Calculated properties

NiCo2W3Ti6 [Cmmm]
functional: EAM (force field)
shear modulus (Hill average): 63.73 GPa
Young's modulus (Hill average): 169.4 GPa
highest zone-centre vibration of the computed cell: 284.6 cm⁻¹
energy of mixing from Ti2WCo and Ti2WNi in the P4/mmm structure: 0.012 meV/atom
Poisson's ratio (Hill average): 0.329
longitudinal speed of sound in a polycrystal: 5.277 km/s

AuPtSc [I4mm]
functional: PET-OMat-S (machine-learned potential)
shear modulus (Hill average): 36.61 GPa
Young's modulus (Hill average): 100.1 GPa
elastic constant C11: 146.9 GPa
elastic constant C12: 127.1 GPa
elastic constant C13: 98.77 GPa
elastic constant C33: 191.6 GPa

Al5Ni2Pt2Ru [P4mm]
functional: PET-OMat-S (machine-learned potential)
shear modulus (Hill average): 63.64 GPa
Young's modulus (Hill average): 170.2 GPa
elastic constant C11: 211.7 GPa
elastic constant C12: 145.6 GPa
elastic constant C13: 155.0 GPa
elastic constant C33: 236.2 GPa

Ga3Al3AuLa [P4mm]
functional: PET-OMAD-S (machine-learned potential)
shear modulus (Hill average): 22.54 GPa
Young's modulus (Hill average): 61.45 GPa
highest zone-centre vibration of the computed cell: 348.5 cm⁻¹
energy of mixing from LaAuGa6 and LaAuAl6 in the P4/mmm structure: -28.02 meV/atom
Poisson's ratio (Hill average): 0.363
longitudinal speed of sound in a polycrystal: 3.952 km/s

Sb4Te3SeBr4 [P3m1]
functional: HSE06+D3
shear modulus (Hill average): 11.27 GPa
Young's modulus (Hill average): 28.07 GPa
elastic constant C11: 56.51 GPa
elastic constant C12: 15.21 GPa
elastic constant C13: 7.62 GPa
elastic constant C33: 18.24 GPa

AgCo2 [P-3m1]
functional: MACE-MPA-0 (machine-learned potential)
shear modulus (Hill average): 56.22 GPa
Young's modulus (Hill average): 150.2 GPa
elastic constant C11: 254.3 GPa
elastic constant C12: 131.0 GPa
elastic constant C13: 84.43 GPa
elastic constant C33: 267.7 GPa

GaAl5In2Se4S4 [Cm]
functional: PET-OMAD-S+D3(BJ) (machine-learned potential)
shear modulus (Hill average): 19.26 GPa
Young's modulus (Hill average): 49.72 GPa
highest zone-centre vibration of the computed cell: 450.3 cm⁻¹
Poisson's ratio (Hill average): 0.291

PdSr2O4 [Pbam]
functional: PBEsol
shear modulus (Hill average): 48.77 GPa
Young's modulus (Hill average): 126.4 GPa
Poisson's ratio (Hill average): 0.296
longitudinal speed of sound in a polycrystal: 5.345 km/s
transverse speed of sound in a polycrystal: 2.877 km/s

Al8Ir2Ti [Immm]
functional: PET-MAD-S 1.6 (machine-learned potential)
shear modulus (Hill average): 76.38 GPa
Young's modulus (Hill average): 189.2 GPa
Poisson's ratio (Hill average): 0.238

Ti2ScKO6 [C2/c]
functional: MACE-MPA-0 (machine-learned potential)
shear modulus (Hill average): 23.78 GPa
Young's modulus (Hill average): 62.91 GPa
Poisson's ratio (Hill average): 0.323
longitudinal speed of sound in a polycrystal: 5.667 km/s
transverse speed of sound in a polycrystal: 2.899 km/s
elastic Debye temperature: 382.2 K

AlGa2MgCa [I-4m2]
functional: PET-OMat-S (machine-learned potential)
shear modulus (Hill average): 33.04 GPa
Young's modulus (Hill average): 81.36 GPa
elastic constant C11: 85.88 GPa
elastic constant C12: 32.60 GPa
elastic constant C13: 29.28 GPa
elastic constant C33: 100.5 GPa

Sn4TeS7 [Fmm2]
functional: rVV10
shear modulus (Hill average): 12.73 GPa
Young's modulus (Hill average): 33.48 GPa
highest zone-centre vibration of the computed cell: 343.3 cm⁻¹
energy of mixing from SnS2 and SnTe2 in the P42/nmc structure: 9.672 meV/atom
Poisson's ratio (Hill average): 0.315

RuCuNiPt [Imm2]
functional: MACE-MPA-0 (machine-learned potential)
shear modulus (Hill average): 77.88 GPa
Young's modulus (Hill average): 207.7 GPa
highest zone-centre vibration of the computed cell: 217.9 cm⁻¹
energy of mixing from PtNiCu2 and PtNiRu2 in the P4mm structure: 119.2 meV/atom
Poisson's ratio (Hill average): 0.334
longitudinal speed of sound in a polycrystal: 4.865 km/s

Ca2MgIn6 [P-3m1]
functional: PET-OMat-S (machine-learned potential)
shear modulus (Hill average): 11.21 GPa
Young's modulus (Hill average): 30.48 GPa
elastic constant C11: 48.75 GPa
elastic constant C12: 25.94 GPa
elastic constant C13: 30.16 GPa
elastic constant C33: 58.45 GPa

Pd2Co [C2/m]
functional: PET-OMat-S (machine-learned potential)
shear modulus (Hill average): 54.50 GPa
Young's modulus (Hill average): 146.9 GPa
Poisson's ratio (Hill average): 0.348
longitudinal speed of sound in a polycrystal: 4.672 km/s
transverse speed of sound in a polycrystal: 2.256 km/s
elastic Debye temperature: 312.9 K

Cd2Zn2S3Se [Pmm2]
functional: PET-OMat-S (machine-learned potential)
shear modulus (Hill average): 23.34 GPa
Young's modulus (Hill average): 61.56 GPa
Poisson's ratio (Hill average): 0.319
longitudinal speed of sound in a polycrystal: 4.363 km/s
transverse speed of sound in a polycrystal: 2.249 km/s
elastic Debye temperature: 260.4 K

NiUSr2O6 [Fm-3m]
functional: PBEsol+U
shear modulus (Hill average): 49.69 GPa
Young's modulus (Hill average): 133.1 GPa
elastic constant C11: 223.1 GPa
elastic constant C12: 95.06 GPa
elastic constant C44: 41.91 GPa
highest zone-centre vibration of the computed cell: 727.0 cm⁻¹

HgCd3S3Te [Pmm2]
functional: PBEsol
shear modulus (Hill average): 14.76 GPa
Young's modulus (Hill average): 40.64 GPa
Poisson's ratio (Hill average): 0.377

Sr6Si2SO [C2/m]
functional: MACE-MPA-0 (machine-learned potential)
shear modulus (Hill average): 15.60 GPa
Young's modulus (Hill average): 40.88 GPa
highest zone-centre vibration of the computed cell: 258.3 cm⁻¹
Poisson's ratio (Hill average): 0.310
longitudinal speed of sound in a polycrystal: 4.000 km/s
transverse speed of sound in a polycrystal: 2.098 km/s

CoIr2Ti4 [R-3m]
functional: MACE-MPA-0 (machine-learned potential)
shear modulus (Hill average): 54.90 GPa
Young's modulus (Hill average): 148.1 GPa
elastic constant C11: 234.7 GPa
elastic constant C12: 123.9 GPa
elastic constant C13: 128.4 GPa
elastic constant C33: 237.6 GPa

trigonal potassium hexafluorogermanate
functional: SevenNet-0 (machine-learned potential)
shear modulus (Hill average): 10.15 GPa
Young's modulus (Hill average): 26.98 GPa
elastic constant C11: 57.94 GPa
elastic constant C12: 21.03 GPa
elastic constant C13: 12.75 GPa
elastic constant C33: 36.54 GPa

ZrTi4Co [P4/mmm]
functional: EAM (force field)
remark: doubtful: it relaxed to a cell whose proportions differ from the given one's by over 8%
shear modulus (Hill average): 33.76 GPa
Young's modulus (Hill average): 91.73 GPa
elastic constant C11: 138.6 GPa
elastic constant C12: 82.29 GPa
elastic constant C13: 103.7 GPa
elastic constant C33: 117.3 GPa

Cu2SiSeTe2 [Cmc21]
functional: MACE-MPA-0 (machine-learned potential)
shear modulus (Hill average): 17.37 GPa
Young's modulus (Hill average): 46.45 GPa
Poisson's ratio (Hill average): 0.337
longitudinal speed of sound in a polycrystal: 3.603 km/s
transverse speed of sound in a polycrystal: 1.786 km/s
elastic Debye temperature: 204.5 K

CuCsFr3Br3 [Amm2]
functional: PET-MAD-S 1.6 (machine-learned potential)
shear modulus (Hill average): 3.17 GPa
Young's modulus (Hill average): 8.56 GPa
highest zone-centre vibration of the computed cell: 78.39 cm⁻¹
energy of mixing from Fr4CuBr3 and Cs4CuBr3 in the Cmmm structure: 7.252 meV/atom
Poisson's ratio (Hill average): 0.351
longitudinal speed of sound in a polycrystal: 1.722 km/s

La2Rh2Ga [Cmce]
functional: SevenNet-l3i5 (machine-learned potential)
remark: doubtful: it relaxed to a cell whose proportions differ from the given one's by over 8%
shear modulus (Hill average): 16.01 GPa
Young's modulus (Hill average): 45.26 GPa
Poisson's ratio (Hill average): 0.414
longitudinal speed of sound in a polycrystal: 3.630 km/s
transverse speed of sound in a polycrystal: 1.392 km/s
elastic Debye temperature: 167.1 K

Ge11C [C2]
functional: PET-MAD-S 1.6 (machine-learned potential)
shear modulus (Hill average): 44.12 GPa
Young's modulus (Hill average): 107.5 GPa
Poisson's ratio (Hill average): 0.218
Vickers hardness (empirical estimate): 6.662 GPa
longitudinal speed of sound in a polycrystal: 4.571 km/s
transverse speed of sound in a polycrystal: 2.746 km/s

Zn2Pd8Sb [C2/m]
functional: PET-OMat-S (machine-learned potential)
shear modulus (Hill average): 38.54 GPa
Young's modulus (Hill average): 106.0 GPa
Poisson's ratio (Hill average): 0.375
longitudinal speed of sound in a polycrystal: 4.246 km/s
transverse speed of sound in a polycrystal: 1.898 km/s
elastic Debye temperature: 255.3 K

GaAuSc [P-62m]
functional: PET-OMat-S (machine-learned potential)
shear modulus (Hill average): 45.01 GPa
Young's modulus (Hill average): 117.4 GPa
elastic constant C11: 171.6 GPa
elastic constant C12: 62.33 GPa
elastic constant C13: 85.33 GPa
elastic constant C33: 107.3 GPa

Ni2Co2Ru3Fe [Fmm2]
functional: PET-OMat-S (machine-learned potential)
shear modulus (Hill average): 104.3 GPa
Young's modulus (Hill average): 261.5 GPa
highest zone-centre vibration of the computed cell: 245.4 cm⁻¹
energy of mixing from Ru2CoNi and Fe2CoNi in the Pmmm structure: 3.666 meV/atom
Poisson's ratio (Hill average): 0.253
longitudinal speed of sound in a polycrystal: 5.551 km/s

SnAgScS4 [Imma]
functional: MACE-MPA-0+D3(BJ) (machine-learned potential)
shear modulus (Hill average): 20.45 GPa
Young's modulus (Hill average): 56.30 GPa
Poisson's ratio (Hill average): 0.377
longitudinal speed of sound in a polycrystal: 4.865 km/s
transverse speed of sound in a polycrystal: 2.165 km/s
elastic Debye temperature: 260.6 K

Au2RbK5Br4 [C2]
functional: r²SCAN
shear modulus (Hill average): 7.49 GPa
Young's modulus (Hill average): 19.18 GPa
energy of mixing from Rb3AuBr2 and K3AuBr2 in the Immm structure: 1.991 meV/atom
Poisson's ratio (Hill average): 0.280
longitudinal speed of sound in a polycrystal: 2.579 km/s
transverse speed of sound in a polycrystal: 1.426 km/s

CdC2N2S2 [C2/c]
functional: r²SCAN
shear modulus (Hill average): 7.09 GPa
Young's modulus (Hill average): 18.46 GPa
Poisson's ratio (Hill average): 0.302
longitudinal speed of sound in a polycrystal: 2.960 km/s
transverse speed of sound in a polycrystal: 1.575 km/s
elastic Debye temperature: 196.4 K